1. aqueous conversion of [NbO(C4H4O6)(OH)2]⁻ (octahedral, singlet, ligand bound by 1 alcohol OH and 2 carboxyl O, protonated at alcohol O and coordinated alcohol O) to [NbO(C4H4O6)(OH)2]⁻ (octahedral, singlet, ligand bound by 1 alcohol O and 2 carboxyl O, protonated at alcohol O and carboxyl O), ligand, in any protonation state: L-tartrate: ωB97M-V/SMD//B3LYP-D4 with 12 explicit outer waters and a learned potential's vibrations (remark: not checked against measurements; unsure by about 10 kJ/mol) standard Gibbs free energy change at 25 °C 5.0 kJ mol⁻¹
2. InGaZnO4 in a low-density amorphous state at 5.24 g/cm³, Zn atom (bonded to 4 O; to 5 O without the defect; 4.00 Å from the defect) at an O vacancy holding one H (charge +1; as H on metal; the missing O was bonded to 2 In and 1 Ga; nearest metals In at 2.0 Å, Ga at 2.0 Å, In at 2.1 Å, Ga at 3.0 Å and In at 3.5 Å): r²SCAN (remark: such values missed their lab check; a learned potential made the glass) C_Q (e²qQ/h) of ⁶⁷Zn 22.8 MHz, quadrupole asymmetry parameter η 0.42
3. 4H-SiC [P63mc], interstitial Pt, net spin 0 μB at charge +2 and 1 μB at charge +1: HSE06 (remark: such barriers missed their lab check, and real ones can be far lower) height of the crossing point above the initial-state minimum in the configuration coordinate diagram, hole capture at q = +1 0.00 eV, ΔEb for h⁺ capture (Marcus), initial charge state +1 0.00 eV
4. splitting of Ti(NH3)F4* into TiF4* + NH3* on the mixed nitrogen/titanium-terminated TiN(100) surface: optB88-vdW//rev-vdW-DF2 (remark: the same calculation in rev-vdW-DF2 missed its lab check) activation energy from the adsorbed reactant 1.22 eV
5. Nb [#229], isolated 1.88 nm thick (110) slab, 8 monolayers, 300 K, transport along [1-1-1]: PBEsol on rescaled r2SCAN geometries (remark: not checked against measurements) ballistic conductance per width G/W at -0.2 eV relative to the Fermi level 37.2 G₀/nm, ballistic conductance per width G/W at -0.1 eV relative to the Fermi level 35.3 G₀/nm, ballistic conductance per width G/W at +0.1 eV relative to the Fermi level 33.7 G₀/nm, ballistic conductance per width G/W at +0.2 eV relative to the Fermi level 31.8 G₀/nm
6. Ni(CO)3 adsorbed on NiAl(110) exposing both Al and Ni atoms: r2SCAN+rVV10//rev-vdW-DF2 (remark: the same calculation in rev-vdW-DF2 missed its lab check) formation energy (reference phases: Ni(s), CH4(g), H2O(g), H2(g)) 5.15 eV
7. clean Si(001)-(2×1) under −1.5% biaxial strain, reaction PH3(g) → PH2* + H* (dissociative adsorption) at the two atoms of one dimer (bare Si and bare Si), in-plane supercell area 2.29 nm²: transition-state theory on rev-vdW-DF2//r2SCAN+rVV10 (remark: r2SCAN+rVV10 missed its lab check on barriers) log10 k (s⁻¹) for barrier crossing from the adsorbed state, 1000 °C 10.1
8. gaseous V(OH)4: PBE0-D3(BJ) molecular dipole moment 2.14 D, HOMO level -6.89 eV, calculated E_gap (HOMO-LUMO) 4.70 eV, zero-point vibrational correction 142.4 kJ mol⁻¹, standard-state entropy at 298 K 359 J/(mol K), wavenumber of the strongest IR-active mode in the harmonic approximation 3882 1/cm
9. O-site vacancy in 1:1 In:Ga amorphous oxide (cation atomic ratio), simulation cell of 180 atoms, sample ID 8: HSE06 (relaxed in HSE06) (remark: a learned potential made the glass; not checked against measurements; the RPA puts such levels lower in energy; corrected for the glass's own relaxation) E_CBM − ε(+2/0), each charge state in its own ground-state site -0.28 eV
10. zinc-blende Si0.5Ge0.5, vacancy-B pair (V_Si–B_Si), an ordered alloy, charge 0, spin 1/2, about Cs symmetry, nucleus: Si with 4 Ge at 2.40 to 2.41 Å, 2.41 Å from the atom with the most spin, mean of 2 alike: r2SCAN on HSE06 geometries (remark: the isotropic part lacks core polarization) ²⁹Si isotropic hf coupling (Axx + Ayy + Azz)/3 -14.2 MHz, axial component b of the ²⁹Si hyperfine tensor (A∥ = a + 2b) -4.38 MHz
11. Ar–Cr pair (neutral atoms, isolated), head-on approach along the lowest potential curve found, at the stated c.m. energy: scalar-relativistic PBE0 (remark: not checked against measurements) distance of closest approach r0 at E = 1 eV 2.177 Å, distance of closest approach r0 at E = 3 eV 1.867 Å, distance of closest approach r0 at E = 10 eV 1.536 Å, distance of closest approach r0 at E = 30 eV 1.242 Å, distance of closest approach r0 at E = 100 eV 0.932 Å, distance of closest approach r0 at E = 300 eV 0.705 Å
12. amorphous Ga-Zn oxide (Ga:Zn = 1:1), Zn atom (bonded to 3 O; to 4 O without the defect; 2.64 Å from the defect) at an O vacancy (charge 0; the missing O was bonded to 2 Ga and 2 Zn; nearest metals Zn at 1.7 Å, Ga at 1.8 Å, Ga at 1.8 Å, Zn at 2.6 Å and Zn at 3.1 Å): r²SCAN (remark: not checked against measurements; a learned potential made the glass; with the core hole its sign may differ) initial-state Zn 1s core-level binding energy shift relative to the Zn average in the defect-free film 0.99 eV, initial-state Zn 1s core-level binding energy shift relative to the same atom in the defect-free structure 0.60 eV
13. BF3 adsorbed on bare Ru(0001), coverage 0.99 per nm², intact: vdW-DF2 (remark: the same calculation in r2SCAN+rVV10 missed its lab check) Ead (negative values indicate attraction to the surface) -0.20 eV
14. SiO2 on Si(001) (model 2), Si atom (bonded to 1 O at 1.64 Å and 3 Si at 2.44 to 2.48 Å; 1.4 Å from the defect's centre; 1.3 Å into the Si from the interface) at an O vacancy (charge 0; 0.9 Å into the Si from the interface) in a stack: HSE06 ΔSCF (remark: atoms' shifts narrowly missed their lab check; one small model of the interface; the frozen core made Si's shifts 12% too large in test molecules) defect-induced shift in the Si 2p binding energy of the same atom -0.51 eV
15. F-covered SiO2(0001) (α-quartz, 9.7 F/nm²), etch step (*O)2SiF2 + H2O(g) → (*O)SiF2(OH) + *OH (H2O breaking the Si-O back bond), A_cell = 1.44 nm²: transition-state theory on HSE06-D3(BJ)//r2SCAN+rVV10 with a CCSD(T) cluster correction (remark: r2SCAN+rVV10 missed its lab check on barriers; a higher saddle may lie on the way) log₁₀[r(1 Torr, 25 °C)/s⁻¹] for reaction from the gas phase (r per free site) -15.8, log₁₀[r(1 Torr, 250 °C)/s⁻¹] for reaction from the gas phase (r per free site) -8.2, log₁₀[r(1 Torr, 600 °C)/s⁻¹] for reaction from the gas phase (r per free site) -4.1, log₁₀ of the surface reaction rate constant k (s⁻¹) from the adsorbed state at 25 °C -10.0, log₁₀ of the surface reaction rate constant k (s⁻¹) from the adsorbed state at 250 °C -1.0
16. bare Pt(111) versus amorphous SiO2 with 4.1 OH per nm², initial uptake of (benzene)(1,3-cyclohexadiene)ruthenium with no inhibitor, precursor at 10 Pa: transition-state theory on optB88-vdW//r2SCAN+rVV10 (no better than guessing on published processes) (remark: r2SCAN+rVV10 missed its lab check on sticking probabilities; first steps on ideal surfaces, not a film's selectivity; one patch of a glass that a learned potential made; the limits are for a further step that takes 1 s or no time; the slab has a lower form; this approach missed its lab check on selectivity; uptake on SiO2 may be too low) lower limit of log_10[R_uptake(Pt(111))/R_uptake(SiO2)] at 150 °C 0.0, lower limit of log_10[R_uptake(Pt(111))/R_uptake(SiO2)] at 250 °C 0.6, lower limit of log_10[R_uptake(Pt(111))/R_uptake(SiO2)] at 350 °C 1.3, upper bound of log_10(r_Pt(111)/r_SiO2), r = uptake rate, at 150 °C 1.1, upper bound of log_10(r_Pt(111)/r_SiO2), r = uptake rate, at 250 °C 4.5, upper bound of log_10(r_Pt(111)/r_SiO2), r = uptake rate, at 350 °C 6.8
17. H2* → 2 H* on Pt(111): RPBE//rev-vdW-DF2 (remark: not checked against measurements) reaction energy relative to isolated adsorbed species, without coadsorbate interactions -0.65 eV
18. amorphous InGaZnO_x (In/Ga/Zn molar ratio 3/2/1), In atom (bonded to 6 O at 2.03 to 2.38 Å), non-defective cell, melt-quench realization 2: r²SCAN (remark: such values missed their lab check, which had only other elements; a learned potential made the glass; the sign means little, as η is near 1) C_Q(¹¹⁵In) -279 MHz, quadrupole asymmetry parameter η 0.96
19. non-crystalline Ga2O3, Ga atom (neighbours O at 1.87, 1.87, 1.89 and 1.92 Å; nearest metal Ga at 2.90 Å; 3.04 Å from the defect) at an O vacancy holding one H (charge 0; as H on metal; the missing O was bonded to 3 Ga; nearest metals Ga at 1.9 Å, Ga at 2.0 Å, Ga at 3.0 Å, Ga at 3.0 Å and Ga at 3.0 Å): HSE06 on r2SCAN geometries (remark: not checked against measurements; a learned potential made the glass; this method's Ga and In couplings were 30 to 70% too small in two measured radicals; the isotropic part lacks core polarization; this form is never the stable one in HSE06) a_iso for ⁶⁹Ga 38.7 MHz, ⁶⁹Ga hyperfine tensor principal component with the smallest absolute value 36.3 MHz, ⁶⁹Ga hyperfine tensor eigenvalue of second-largest magnitude 37.1 MHz, ⁶⁹Ga HFC tensor principal value of greatest magnitude 42.5 MHz
20. hydroxylated (-111) face of monoclinic-phase HfO2 bearing 2.3 terminal and 2.3 bridging OH groups per square nanometer, Si atom (bonded to 2 H and 2 N, and to O of the surface) of intact adsorbed SiH2(NHtBu)2, surface coverage 0.76 nm⁻²: HSE06 ΔSCF on r2SCAN+rVV10 geometries (remark: not checked against measurements) core-level Si 2p3/2 binding-energy shift (relative to Si bonded to 2 H and 2 N in gaseous SiH2(NHtBu)2) -0.40 eV
21. junction of amorphous HfO2 and amorphous SiO2 between TiN(001) slabs with its oxygen content raised by 1.7 atoms per square nanometer, Hf atom (bonded to 5 O at 2.02 to 2.19 Å, 1 F at 2.14 Å and 1 N at 2.19 Å; bonded to the added F; 2.2 Å into the amorphous HfO2 from the electrode's outer plane) at interstitial F (1.8 Å into the amorphous HfO2 from the electrode's outer plane) in a stack: r²SCAN (remark: one small model of the interface; includes a wider rearrangement of the stack) Bader partial charge q of hafnium (ground state) 2.66 e, increase in electron population on the core-hole atom from states within about 1 eV of the Fermi energy 0.49
22. O diffusion along the Σ13 (510)[001] symmetric tilt grain boundary in bcc Mo: RPBE (remark: the same calculation in r2SCAN missed its lab check) Q ∥ [001] (incl. any defect formation) 0.58 eV, Q ∥ [1-50] (incl. any defect formation) 2.23 eV
23. decomposition of surface-bound BCl2 to surface-bound BCl and chlorine adatom on Rh(211): optB88-vdW//rev-vdW-DF2 (remark: not checked against measurements) reaction energy relative to isolated adsorbed species, without coadsorbate interactions -1.19 eV
24. aqueous [TaF(OH)5]⁻, octahedral, singlet: B3LYP-D4/C-PCM with 12 explicit outer waters average bond distance r(Ta–F) 1.977 Å, average tantalum–hydroxide bond distance 1.997 Å, number of solute–outer water hydrogen bonds with the solute as donor 5, number of solute–outer water hydrogen bonds with the solute as acceptor 7
25. amorphous SiCN:H with a hydrogen content of 39 at.% (simulation cell Si36N22C28H54), reaction Si-N + H2 → Si-H + H-N of one molecule with one Si-N bond, at one 1.77 Å bond picked as typical, with the attacked Si bonded to 1 N and 3 C, and the leaving N to 3 Si at angles of 113° and 119° to the bond, in the product: r2SCAN+rVV10 (remark: the glass is a bond-switching model) QTAIM charge of the attacked Si center 2.74 e, AIM charge on the departing nitrogen atom -1.97 e, QTAIM charge of the molecule's attacking H atom -0.67 e, Bader effective charge of the H atom that undergoes transfer 0.42 e
26. interstitial O in amorphous In-Zn oxide (In:Zn = 5:1), at a site where it rests at charge 0 as a peroxide ion, with O bonded to In at 2.16 Å, In at 2.24 Å, and O bonded to In at 2.16 Å, In at 2.28 Å: DD-PBE0 (remark: a learned potential made the glass; not checked against measurements, and a related check on crystals missed; a single hole may be bound too weakly; one site in one model; includes a lasting rearrangement of the glass) effective correlation energy U -0.89 eV
27. gaseous CoBr(CO)3⁺, doublet, cation of: bromotricarbonylcobalt: ωB97X-D3(BJ) (remark: a ground state's spin is unsure) widest angle at cobalt between two Co–C bonds 167 °
28. splitting of CH3N(CH2)CH2CH2N(CH3)CH3* into CH3N(CH3)CH2CH2NCH3* + CH2* on the mixed nickel/silicon-terminated NiSi(111) surface: r2SCAN+rVV10//rev-vdW-DF2 (remark: the same calculation in rev-vdW-DF2 missed its lab check) activation energy from the adsorbed reactant 0.79 eV
29. O at an interstitial site in amorphous In-Zn oxide (In:Zn = 1:1 at. ratio), at a site where it rests at charge 0 as a peroxide ion, with O bonded to Zn at 2.04 Å, In at 2.21 Å, Zn at 2.27 Å, and O bonded to Zn at 2.07 Å, In at 2.17 Å, Zn at 2.28 Å, Fermi level at the conduction band minimum, against ½O2: r²SCAN (remark: a learned potential made the glass; not checked against measurements, and a related check on crystals missed; one site in one model) E_form, charge state 0 0.48 eV
30. Ge–Zr pair (neutral atoms, isolated), spin treatment: unrestricted, state: lowest found: scalar-relativistic r2SCAN ⟨S²⟩ at 1.3 Å 2.01, ⟨S²⟩ at 1.4 Å 2.01, ⟨S²⟩ at 1.5 Å 2.01, ⟨S²⟩ at 1.6 Å 2.01, ⟨S²⟩ at 1.8 Å 2.01, ⟨S²⟩ at 2 Å 2.01
31. gas-phase dissociative electron attachment e⁻ + Ta(NtBu)F → Ta(NtBu)⁻ + F: r2SCAN-D4//ωB97X-D3(BJ) (remark: not checked against measurements) thermochemical threshold Eth(0 K) 5.77 eV
32. adsorbate-free Co(0001), Cl atom (in BCl; bonded to B) of reacted BCl3 (split into BCl (on Co) and 2 × Cl (on Co)), surface coverage 1.19 nm⁻²: PBEsol ΔSCF on r2SCAN+rVV10 geometries (remark: not checked against measurements; other products may be lower) Cl 2p3/2 BE shift (after adding the work function of the surface without adsorbates, reference: Cl attached to B in BCl3 vapor) -2.70 eV